HSE gives missing O atom with N added, near the boundary of amorphous Al2O3 on amorphous InGa3Zn2O8 (in the amorphous InGa3Zn2O8, 1.1 Å away from interface 1) (remark: one site in one model; a metastable level; the glass itself may hold the carrier; includes a wider rearrangement of the stack; an unsure charge correction; its depth differs with its charge; this method missed its lab check) a transition level above valence band of amorphous InGa3Zn2O8 (+4/+3) of 1.88 eV.
HSE predicts that O-vacancy defect near the interface of an amorphous HfO2 film on amorphous InGa3Zn2O8 (in the amorphous HfO2, 1.0 Å away from interface 1) (remark: one site in one model; one charge is only metastable; includes a wider rearrangement of the stack; a lower structure may be missing; this method missed its lab check) has a transition level above valence band of amorphous InGa3Zn2O8 (+2/+1) of 5.20 eV and a transition level above valence band of amorphous InGa3Zn2O8 (+2/0) of 4.57 eV.